Formula, Symmetry, Method, Largest shear thickness coupling k2 [%], Largest clamped film e31f [C/m²], Largest harvesting figure [GPa]
Bi3MnO7, Pm, r2SCAN+U and HSE06, 4.3, 1.02, 4.2